rhombohedral ordered Mg0.6Zn0.4Se0.4Te0.6 (R3m), +3% (10-10) biaxial strain / GGA-PBEsol / frequency of the lowest Γ-point optical mode (negative values denote imaginary frequencies): 26.59 1/cm
monoclinic ZrReS4 (zirconium rhenium sulfide) (Cm) / rVV10 / frequency of the lowest Γ-point optical mode (negative values denote imaginary frequencies): 117.8 1/cm